Computed values

According to rVV10, C7H5N (Pc) has a calculated energy gap of 3.3 eV.
At the r²SCAN+D3(BJ) level, CO2 (Pbcn) (at 0.5 GPa) shows a CBM effective mass of 0.71 m_e.
At the DSH level, monoclinic C6H3Cl2NO2 (P21/m) (at 6 gigapascals) shows a calculated energy gap of 3.8 eV.
At the rev-vdW-DF2 level, monoclinic C1 Cu1 N1 O1 (Pm) shows a CBM effective mass of 0.70 m_e.
According to PET-OMat-S (machine-learned potential), monoclinic Ga2 La3 Rh2 Zn1 (Cm) has a compression modulus of 55 GPa.
At the HSE06+D3 level, monoclinic C7H4Br2O (P21/m) (biaxially strained by -1.5% in the (010) plane) shows a longest H–X distance (X = first-shell neighbor) of 1.084 angstrom and a strain perpendicular to the (010) plane of 0.872 %.
At the hybrid DFT (HSE06) level, PbSrPBr (R3m) shows a formation enthalpy of -1.2 eV per atom.
According to r²SCAN+D3(BJ), orthorhombic C4H6N2S2Sn (Pmmn) (at 4 gigapascals) has a hole eff. mass (directional harmonic avg.) of 2.107 m_e.
According to PET-MAD-S 1.6 (machine-learned potential), cubic Tl6 Zr1 (Fm-3m) has a formation enthalpy of 0.0 eV per atom.
At the DFT (PBEsol) level, Cr3Al4 (I4/mmm) (-2.4% biaxial strain in the (001) plane, other dimensions held) shows a ΔE vs. the undeformed cell of 18.46 meV atom⁻¹ and a ⟨σ∥⟩ (tension positive) of -9.675 GPa.
According to hybrid DFT (HSE06), tetragonal Bi8 Pt1 Rh2 Zn1 (I4/mmm) has a formation enthalpy of -0.2 eV per atom.
According to TASK, rhombohedral Al3 In2 N1 P4 (R3m) has a calculated Eg^dir of 0.957 eV.
At the DFT (PBEsol) level, Rh3Ni3Cu2Al8 (P4/mmm) shows a C33 of 226.5 GPa, a C44 of 115.6 GPa, a Hill-averaged Poisson ratio of 0.304, a longitudinal sound velocity vl (polycrystalline) of 6.413 km/s, an aggregate shear-wave velocity VS of 3.404 km/s and a θD from the mean sound velocity of 487.0 K.
At the DFT (r2SCAN) level, orthorhombic Al2 Ni1 Sc1 (Cmcm) shows a longest Ni–X distance (X = first-shell neighbor) of 2.916 angstrom.
According to v2-sregTM, orthorhombic C2 Hf1 V2 (Imm2) has an electronic DOS in a window of about ±0.4 eV centered on the Fermi energy of 0.577 states/eV per atom.
At the WC level, trigonal Cd2 Hg1 S1 Se2 (P-3m1) shows an electronic DOS in a window of about ±0.2 eV centered on the Fermi energy of 0.399 states/eV per atom.